Compound; Symmetry; Theory; Formation energy from the elements [eV/atom]; experiment
Zr2InC MAX phase; -; PBEsol; -0.8; -
LuTi2B4C; R-3m, no. 166; r2SCAN; -0.9; -
MnNi4Be3; P4/mmm, no. 123; r2SCAN; -0.4; -
LiMgPtSn; F-43m, no. 216; r2SCAN; -0.7; -
Au5CdSi; Cm, no. 8; r2SCAN; 0.0; -
Li2PtS2; Immm, no. 71; r2SCAN+rVV10; -1.0; -
LuHfInN; P63mc; PBEsol; -1.2; -
TiAs2Se2; R-3m; rev-vdW-DF2; -0.7; -
AlB2-type MoB2; -; r2SCAN; -0.3; formation enthalpy -96.2 kJ/mol (hexagonal, 298 K)
Be4GeTe5; P3m1, no. 156; HSEsol; -0.4; -
Hg3ZnAu8O16; P-4, no. 81; r2SCAN+rVV10; -0.4; -
Pb2O3; Pnma, no. 62; HSE06; -0.8; Pb2O3 (P21/c): formation enthalpy -491.7 kJ/mol (298 K)